DFT results

Q: What does PBEsol give for Cr1 W5 (P4/mmm)?
A: The elastic stiffness c33 is 527.4 GPa, the elastic stiffness c44 is 131.6 GPa, the Poisson's ratio ν_H in the Hill approximation is 0.300, the longitudinal wave speed c_L in a polycrystal is 5.321 km/s, the speed of sound (shear waves, polycrystal) is 2.845 km/s and the Debye temperature derived from elastic moduli is 383.6 K.